First-principles data

Formula, Symmetry, Functional, Result
MnPO₃F·2H₂O, No. 2, r²SCAN+U+rVV10, one-dimensional r.m.s. amplitude of vibration of manganese atoms at 298 K 0.102 Å; one-dimensional r.m.s. amplitude of vibration of hydrogen atoms at 298 K 0.195 Å; one-dimensional r.m.s. amplitude of vibration of phosphorus atoms at 298 K 0.094 Å; one-dimensional r.m.s. amplitude of vibration of oxygen atoms at 298 K 0.125 Å; one-dimensional r.m.s. amplitude of vibration of fluorine atoms at 298 K 0.138 Å
Ca3Mn2O7, Cmc21, r²SCAN+U, one-dimensional r.m.s. amplitude of vibration of calcium atoms at 298 K 0.080 Å; one-dimensional r.m.s. amplitude of vibration of manganese atoms at 298 K 0.053 Å; one-dimensional r.m.s. amplitude of vibration of oxygen atoms at 298 K 0.081 Å
SmSI, R-3m, r²SCAN+rVV10, one-dimensional r.m.s. amplitude of vibration of samarium atoms at 298 K 0.111 Å; one-dimensional r.m.s. amplitude of vibration of sulfur atoms at 298 K 0.113 Å; one-dimensional r.m.s. amplitude of vibration of iodine atoms at 298 K 0.130 Å
LaP₅, No. 11, r2SCAN, one-dimensional r.m.s. amplitude of vibration of lanthanum atoms at 298 K 0.102 Å; one-dimensional r.m.s. amplitude of vibration of phosphorus atoms at 298 K 0.103 Å
Mg₃SnTe₄, No. 13, r²SCAN+rVV10, one-dimensional r.m.s. amplitude of vibration of magnesium atoms at 298 K 0.136 Å; one-dimensional r.m.s. amplitude of vibration of tin atoms at 298 K 0.118 Å; one-dimensional r.m.s. amplitude of vibration of tellurium atoms at 298 K 0.108 Å
BaF, Fddd, r2SCAN, one-dimensional r.m.s. amplitude of vibration of barium atoms at 298 K 0.134 Å; one-dimensional r.m.s. amplitude of vibration of fluorine atoms at 298 K 0.145 Å
Ni₂CoTeO₆, No. 146, r²SCAN+U, one-dimensional r.m.s. amplitude of vibration of nickel atoms at 298 K 0.065 Å; one-dimensional r.m.s. amplitude of vibration of cobalt atoms at 298 K 0.071 Å; one-dimensional r.m.s. amplitude of vibration of tellurium atoms at 298 K 0.052 Å; one-dimensional r.m.s. amplitude of vibration of oxygen atoms at 298 K 0.071 Å
TmCuW₂O₈, No. 13, r2SCAN, one-dimensional r.m.s. amplitude of vibration of thulium atoms at 298 K 0.085 Å; one-dimensional r.m.s. amplitude of vibration of copper atoms at 298 K 0.122 Å; one-dimensional r.m.s. amplitude of vibration of tungsten atoms at 298 K 0.072 Å; one-dimensional r.m.s. amplitude of vibration of oxygen atoms at 298 K 0.095 Å
Y₃AgO₆, No. 2, r2SCAN, one-dimensional r.m.s. amplitude of vibration of silver atoms at 298 K 0.063 Å; one-dimensional r.m.s. amplitude of vibration of yttrium atoms at 298 K 0.071 Å; one-dimensional r.m.s. amplitude of vibration of oxygen atoms at 298 K 0.079 Å
RuBi₄I₂, No. 87, r²SCAN+rVV10, one-dimensional r.m.s. amplitude of vibration of ruthenium atoms at 298 K 0.123 Å; one-dimensional r.m.s. amplitude of vibration of bismuth atoms at 298 K 0.144 Å; one-dimensional r.m.s. amplitude of vibration of iodine atoms at 298 K 0.191 Å
Sr₂AuF₆, No. 64, r2SCAN, one-dimensional r.m.s. amplitude of vibration of strontium atoms at 298 K 0.089 Å; one-dimensional r.m.s. amplitude of vibration of gold atoms at 298 K 0.091 Å; one-dimensional r.m.s. amplitude of vibration of fluorine atoms at 298 K 0.120 Å
RbTbS₂, No. 166, r²SCAN+rVV10, one-dimensional r.m.s. amplitude of vibration of rubidium atoms at 298 K 0.121 Å; one-dimensional r.m.s. amplitude of vibration of terbium atoms at 298 K 0.086 Å; one-dimensional r.m.s. amplitude of vibration of sulfur atoms at 298 K 0.091 Å
weberite-type Ba₂U₂O₇, -, r²SCAN+U, one-dimensional r.m.s. amplitude of vibration of barium atoms at 298 K 0.105 Å; one-dimensional r.m.s. amplitude of vibration of uranium atoms at 298 K 0.062 Å; one-dimensional r.m.s. amplitude of vibration of oxygen atoms at 298 K 0.103 Å
Ag2InGaTe4, I-42m, r²SCAN+rVV10, one-dimensional r.m.s. amplitude of vibration of silver atoms at 298 K 0.185 Å; one-dimensional r.m.s. amplitude of vibration of indium atoms at 298 K 0.133 Å; one-dimensional r.m.s. amplitude of vibration of gallium atoms at 298 K 0.125 Å; one-dimensional r.m.s. amplitude of vibration of tellurium atoms at 298 K 0.134 Å
CsTmCdTe₃, No. 63, r²SCAN+rVV10, one-dimensional r.m.s. amplitude of vibration of cesium atoms at 298 K 0.159 Å; one-dimensional r.m.s. amplitude of vibration of thulium atoms at 298 K 0.114 Å; one-dimensional r.m.s. amplitude of vibration of cadmium atoms at 298 K 0.133 Å; one-dimensional r.m.s. amplitude of vibration of tellurium atoms at 298 K 0.117 Å
Ag₂MgTiS₄, No. 82, r2SCAN, one-dimensional r.m.s. amplitude of vibration of silver atoms at 298 K 0.189 Å; one-dimensional r.m.s. amplitude of vibration of magnesium atoms at 298 K 0.141 Å; one-dimensional r.m.s. amplitude of vibration of titanium atoms at 298 K 0.112 Å; one-dimensional r.m.s. amplitude of vibration of sulfur atoms at 298 K 0.138 Å